Calculated properties

crystal; case; functional; remark; Arrhenius activation energy of the reaction from the adsorbed state (250 °C) [eV]; log10 of the rate constant of the reaction from the adsorbed state in s⁻¹ (250 °C); log10 of the reverse rate constant in s⁻¹ (250 °C); log10 of the reaction probability per collision (250 °C)
amorphous SiO₂ surface with an OH density of 4.1 nm⁻²; "reaction [C2H3O2]* + Mo(NMe2)4 → NMe2* + [C2H3O2]Mo(NMe2)3 (Mo(NMe2)4 = tetrakis(dimethylamido)molybdenum) at a full inhibitor layer of acetic acid (bound by AcOH + OH* → C2H3O2* + H2O; 3.4 per nm²), supercell area 1.45 nm², p_gas = 10 Pa"; transition-state theory on HSE06-D3(BJ)//r2SCAN+rVV10; "not checked against measurements; an unconfirmed saddle; one patch of a glass that a learned potential made; the slab has a lower form; with estimated vibrations"; 0.59; 7.4; 3.9; -10.7